Computed values

We ran r²SCAN+rVV10 on AlMn₂Li₂P₃ (space group Imm2) and found that its formation enthalpy is -0.62 eV/atom.
We ran r²SCAN+rVV10 on In₂MgPo₄ (space group I4̄2m) and found that its formation enthalpy is -0.41 eV/atom.
We ran hybrid DFT (HSE06) on BeMgH₄ (space group I4̄) and found that its formation enthalpy is -0.13 eV/atom.
We ran r²SCAN+U on LiV4O5 (space group I4/m) and found that its formation enthalpy is -2.28 eV/atom.
We ran r²SCAN+U on NbTlF₆ (space group Fm3̄m) (NSP calculation) and found that its formation enthalpy is -3.08 eV/atom.
When Mo₃O₃Cl₁₁ (space group Cm) is calculated with DFT (r2SCAN), the formation enthalpy is -1.28 eV/atom.
When Ni₃Sr₂Sb₂O₁₂ (space group C2/m) is calculated with DFT (r2SCAN), the formation enthalpy is -1.76 eV/atom.
When Al₉O₃N₇ (space group R3m) is calculated with DFT (r2SCAN), the formation enthalpy is -1.94 eV/atom.
We ran DFT (r2SCAN) on MgTlI₃ (space group Pm3̄m) and found that its formation enthalpy is -0.93 eV/atom.
We ran DFT (r2SCAN) on MgSrPH (space group P4/nmm) and found that its formation enthalpy is -0.95 eV/atom.
We ran r²SCAN+rVV10 on VTi₂Br₆ (space group Pnn2) and found that its formation enthalpy is -1.28 eV/atom.
When ZnOsZrLu (space group P4/nmm) is calculated with DFT (r2SCAN), the formation enthalpy is -0.43 eV/atom.
We ran DFT (r2SCAN) on Ti₂SrBaO₆ (space group Fm3̄m) and found that its formation enthalpy is -3.42 eV/atom.
We ran hybrid DFT (HSE06) on Na3ReO5 (space group P3121) and found that its formation enthalpy is -1.76 eV/atom.
We ran DFT (r2SCAN) on Mg₂GeSiP₄ (space group Pc) and found that its formation enthalpy is -0.46 eV/atom.
We ran r²SCAN+rVV10 on Ac₃La₃Sb₂Se₆ (space group R3) and found that its formation enthalpy is -2.12 eV/atom.
We ran DFT (r2SCAN) on Co₆H (space group C2/m) and found that its formation enthalpy is 0.05 eV/atom.
Experimentally, Bi2PbTe4 (R-3m) has a formation enthalpy of -150 kJ/mol. When rucklidgeite (Bi₂PbTe₄) (space group R3̄m) is calculated with DFT (PBE), the formation enthalpy is -0.29 eV/atom.
When CuTe₂Cl (space group P2₁/c) is calculated with r²SCAN+D4, the formation enthalpy is -0.36 eV/atom.
When CrSCl (space group Pbcm) is calculated with r²SCAN+rVV10, the formation enthalpy is -1.22 eV/atom.
When Cs2ZrF6 (space group P-3m1) is calculated with r²SCAN0, the formation enthalpy is -3.78 eV/atom.
When FeNa₄O₅ (space group P1̄) is calculated with r²SCAN+U, the formation enthalpy is -1.44 eV/atom.
We ran r²SCAN+rVV10 on RbIF₄ (space group I4/mcm) and found that its formation enthalpy is -2.08 eV/atom.
When Cr₂TlCsCl₆ (space group Cc) is calculated with r²SCAN+U+rVV10, the formation enthalpy is -1.54 eV/atom.
When ReOsIr (space group Pnma) is calculated with DFT (r2SCAN), the formation enthalpy is -0.19 eV/atom.
When VAgK₂Se₄ (space group Fddd) is calculated with r²SCAN+rVV10, the formation enthalpy is -0.82 eV/atom.
When Bi₂NiK₂ (space group Cmcm) is calculated with DFT (PBE), the formation enthalpy is -0.23 eV/atom.
When SnPtBr₆ (space group R3) is calculated with r²SCAN+rVV10, the formation enthalpy is -0.52 eV/atom.
We ran DFT (r2SCAN) on RhRuZr₄ (space group I422) and found that its formation enthalpy is -0.49 eV/atom.
We ran DFT (r2SCAN) on Nb₄RuN₃H₂ (space group P6̄m2) and found that its formation enthalpy is -0.89 eV/atom.
When Nb₃AlO₆ (space group P6₃22) is calculated with DFT (r2SCAN), the formation enthalpy is -2.71 eV/atom.
We ran DFT (PBE) on AgMgCa (space group Pnma) and found that its formation enthalpy is -0.30 eV/atom.